According to PBEsol ΔSCF on r²SCAN+rVV10 geometries, a surface N atom (bonded to 2 Si, and to Si of the adsorbate; level with the adsorbate-free surface's top heavy atom) beside reacted SiH2Cl2 (split into ClH2Si (on N) and Cl (on Si)) on bare β-Si3N4(10-10) (coverage 0.76 per nm²) (remark: its lab check passed, but had no case like this; other products may be lower) has a core-level N 1s binding energy (from the vacuum level of the adsorbate-free surface, calibrated to one measured line) of 403.30 eV and a core-level N 1s binding-energy shift (relative to the substrate's own line) of -0.36 eV.
According to HSE06 ΔSCF on r²SCAN+rVV10 geometries, an N atom (in C6H18N3Sn; bonded to 2 C and Sn, and to Hf of the surface; one of 2 alike) of the adsorbed product of the step O-H* + Sn(NMe2)4 → O-Sn(NMe2)3* + HNMe2 on hydroxylated monoclinic HfO2 (-111) facet with 2.3 terminal OH and 2.3 μ-OH groups per nm² (θ = 0.76 nm⁻²) (remark: its lab check passed, but had no case like this; the product may have lower forms) has a core-level N 1s binding energy (from the vacuum level of the adsorbate-free surface, calibrated to one measured line) of 403.56 eV.
At the HSE06 ΔSCF on r²SCAN+rVV10 geometries level, an N atom (in C3H11AlNO3; bonded to 3 C and Al) of the adsorbed product of the step O-AlH2(NMe3)* + O3 → O-AlH(NMe3)(OOOH)* (earlier: AlH3(NMe3) binds at O-H and loses H as H2) on SiO2(101) (α-cristobalite, single SiOH: 4.9 nm⁻²) (θ = 0.61 nm⁻²) (remark: its lab check passed, but had no case like this; the product may have lower forms) shows a core-level N 1s binding energy (from the vacuum level of the adsorbate-free surface, calibrated to one measured line) of 407.01 eV.
According to PBEsol ΔSCF on r²SCAN+rVV10 geometries, an N atom (in C8H20N2Si; bonded to 2 C and Si) of reacted SiH2(NEt2)2 (split into C8H20N2Si (on O and Ru) and 2 × H (on Ru)) on Ru(0001), with a quarter layer of O in hcp hollows (2×2) (coverage 0.57 per nm²) (remark: its lab check passed, but had no case like this; other products may be lower) has a core-level N 1s binding energy (from the Fermi level, calibrated to one measured line) of 397.97 eV.